DFT results

* TiV₃ [Fm3̄m]: r²SCAN+SOC E_form 0.08 eV per atom
* InAlBAs₃ [Cm]: GGA-PBEsol E_form -0.07 eV per atom
* Ba₂LuBiO₆ [Fm3̄m]: r²SCAN+D3(BJ) ε_s 28.6
* divanadium carbide [R3̄m], keeping the Mo₂C lattice: PET-OMAD-S (machine-learned potential) (remark: without LO-TO splitting) highest phonon wavenumber at q = 0 (without LO–TO splitting) 688 1/cm
* Na₂WO₂F₄ [C2/m]: DFT-LDA (remark: doubtful: it includes the strain energy of another functional's geometry) E_form -2.64 eV per atom
* Mg₃Zn₂HgS₆ [P3m1]: B3PW91 theoretical smallest direct gap 2.583 eV
* AgAuAl2O4 [P-6m2], +3% uniaxial strain along [0001]: GGA-PBEsol lowest optical-branch frequency at the BZ center (negative for an imaginary mode) 59.15 1/cm, Tr(κ_L)/3 at room temperature 30.60 W/(m K), κ_L (⊥ c, 300 K) 35.94 W/(m K), κ_L along the c axis at room temperature 19.92 W/(m K), lattice thermal conductivity (κ_xx + κ_yy + κ_zz)/3 at room temperature with one isotope per element 30.79 W/(m K)
* MnCd₃O₄ [Pmmm]: r2SCAN meta-GGA (remark: not the ground state; without LO-TO splitting) highest phonon wavenumber at q = 0 (without LO–TO splitting) 462 1/cm